First-principles data

Within LAK ΔSCF on r2SCAN geometries, an In atom (with a share of the trapped electrons; neighbours O at 2.17, 2.23, 2.32 and 2.55 Å; nearest metal In at 2.86 Å; 4.03 Å from the defect) at an O vacancy holding one H (charge -1; as H on metal; the missing O was bonded to 3 Ga; nearest metals Ga at 1.9 Å, Ga at 2.1 Å, Ga at 2.4 Å, Ga at 2.7 Å and Ga at 3.4 Å) in amorphous ternary oxide containing indium and gallium in a mole ratio of 1 to 2 (remark: not checked against measurements; a learned potential made the glass; it may ionize in a larger cell; metals trap two of the electrons, and in HSE06 such forms are almost never as stable as charge +1; without the cell's charged background, about 0.2 eV higher per unit of positive charge) is found to have a core-level In 3d binding-energy shift (relative to its element's mean in the defect-free film) of -0.51 eV.
An In atom (neighbours O at 2.11, 2.14, 2.20, 2.21 and 2.39 Å; H at 1.85 Å; nearest metal Ga at 3.23 Å; 1.85 Å from the defect) at an O vacancy holding two H (charge 0; as two H on metals; the missing O was bonded to 3 In and 1 Ga; nearest metals Ga at 2.1 Å, In at 2.2 Å, In at 2.2 Å, In at 2.3 Å and In at 3.6 Å) in amorphous ternary oxide containing indium and gallium in a mole ratio of 3 to 1 was studied in HSE06 ΔSCF on r2SCAN geometries (remark: not checked against measurements; a learned potential made the glass), where its core-level In 3d binding-energy shift (relative to its element's mean in the defect-free film) equals -0.38 eV.